Q: What does MACE-MPA-0 (machine-learned potential) give for ordered Cd₀.₅Hg₀.₅S (No. 115) (+1% strain applied along the [110] axis)?
A: The E(ε) − E(0) is 0.182 meV per atom and the longitudinal stress in uniaxial tension (+) or compression (−) is 0.222 GPa.

Q: What does HSEsol give for tantalum niobium vanadium oxide (Ta₂NbVO₁₀) (No. 6) (+0.75% strain applied along the [001] axis)?
A: The computed E_g (direct) is 3.102 eV.

Task: estimate the MACE-MPA-0 (machine-learned potential) result for intermetallic TmLi₂In (No. 225).
Answer: G_Hill 30.97 GPa, Hill-averaged Young's modulus 77.35 GPa, C11 72.71 GPa, C12 40.65 GPa, C44 48.03 GPa and ν_VRH 0.249

Q: What does HSE06@PBE give for hexagonal GeSb₄Te₇ (+0.5% biaxial strain parallel to (0001)) (remark: doubtful: the step to a band edge, which was taken from another method's bands, may not hold here)?
A: The computed E_g (direct) is 0.224 eV.